Calculated properties

Within HSE06 on r2SCAN geometries, an O atom (neighbours Ga at 1.91 Å (which has 5 O), Zn at 2.01 Å (5 O), In at 2.08 Å (4 O); 2.61 Å from the defect) at an O vacancy (charge 0; the missing O was bonded to 2 In, 1 Ga and 1 Zn; nearest metals In at 1.8 Å, Zn at 1.9 Å, Ga at 2.2 Å, In at 2.7 Å and Zn at 3.2 Å) in amorphous InGaZnO4 (remark: such values missed their lab check; a learned potential made the glass) is found to have a C_Q (e²qQ/h) of ¹⁷O of 4.74 MHz and a quadrupole asymmetry parameter η of 0.63.